r²SCAN shifted to the HSE06 gap predicts that Cs2Sr(CO3)2 [R-3m] has an ordinary index n_o at 589 nm (E ⊥ c) of 1.69 and a refractive index n_c at 589 nm of 1.55.
DFT-r2SCAN predicts that La4ZnAl [C2/m] has a resistivity–mean free path product along the worst axis of 25.9 ×10⁻¹⁶ Ω m² and a transport spin polarization of 13 %.
DFT-r2SCAN predicts that YAu3Si2 [C2/m] has a bare Drude plasma energy of 3.80 eV, a lowest of the three principal unscreened plasma energies of 3.00 eV, a lowest plasmon frequency of 14.13 eV, a −Re(ε)/Im(ε) at a wavelength of 633 nm of 0.09, a solar absorptance at zero transmittance of 42 % and a VLT (10 nm film) of 26 %.
DFT-r2SCAN gives Na3USn2S6 [C2/m] an energy above hull (E_hull) of 26 meV atom⁻¹, an E_coh of 3.96 eV atom⁻¹, a calculated density of 4.31 g/cm3 and an E_form (SOC) of -1.217 eV atom⁻¹.
r²SCAN+U+rVV10 predicts that Tl2AgCrCl6 [C2/m] has a calculated min. direct gap of 1.98 eV and a calculated band gap including spin-orbit coupling of 1.94 eV.
DFT-r2SCAN gives HfTiAgAu [P4mm] a magnitude of e²qQ/h at the Ti site of 11.9 MHz, a position of the highest-frequency peak in the titanium NQR spectrum of 2.55 MHz, a V_zz(Ag) of -5.17 ×10²¹ V/m² and a η_Q(Ag) of 0.00.
DFT-r2SCAN gives La2MgRu2 [C2/c] a free-carrier plasma frequency of 1.56 eV, a root-mean-square Fermi velocity of 3.14 ×10⁵ m/s, a ρ_0λ product of 68.5 ×10⁻¹⁶ Ω m², a plasma frequency along the direction where it is lowest of 1.36 eV, a maximum plasma energy ħω_p of 1.68 eV and a best-axis ρλ of 60.6 ×10⁻¹⁶ Ω m².
DFT-r2SCAN predicts that Sr2Cu4Ga3Ge [P-4m2] has a mean Sr Bader volume of 18.2 Å³, a mean Cu Bader volume of 17.6 Å³, a mean Ga Bader volume of 19.6 Å³ and a mean Ge Bader volume of 21.4 Å³.
DFT-r2SCAN gives 6-MnP4 an energy above hull (E_hull) of 0.0 meV atom⁻¹, an E_coh of 3.70 eV atom⁻¹ and a calculated density of 4.10 g/cm3. Experimentally, it has a density of 4.07 g/cm³ (triclinic 6-layer (6L), 298 K, X-ray density).
DFT-r2SCAN gives La2AuGa10 [I4/mmm] a volume per atom of 20.0 Å^3/atom.
r²SCAN+U predicts that CrMoO3 [R-3] has a magnitude of e²qQ/h at the Mo site of 1.12 MHz, a position of the highest-frequency peak in the molybdenum NQR spectrum of 0.337 MHz, a V_zz(O) of -3.90 ×10²¹ V/m², a η_Q(O) of 0.42, a magnitude of e²qQ/h at the O site of 2.41 MHz and a position of the highest-frequency peak in the oxygen NQR spectrum of 0.700 MHz.
DFT-r2SCAN gives Au4Al [P2_13] (remark: metallic, and in good metals electrons carry most of the heat) a Wiedemann–Franz electronic thermal conductivity at 300 K of 15 W/mK, a B/G of 7.57, a longitudinal sound velocity of 3.24 km s⁻¹, a transverse speed of sound of 1.09 km s⁻¹, a Debye velocity of 1.24 km s⁻¹, a Debye characteristic temperature of 143 K and a minimum lattice thermal conductivity κ_min of 0.46 W/mK.